Calculated properties

We ran r2SCAN on r2SCAN+rVV10 geometries on a surface Al atom (bonded to 9 Al, and to W of the adsorbate; level with the adsorbate-free surface's top heavy atom; Al-Al 2.76 to 2.86 Å, Al-adsorbate W 2.55 Å) beside reacted WF6 (split into F5W (on Al) and F (on Al)) on bare Al(111) (coverage 0.91 per nm²) (remark: other products may be lower) and found that its ground-state q_Bader(Al) is 0.43 e and its Bader charge on core-ionised Al, counting the hole's positive charge is -1.35 e.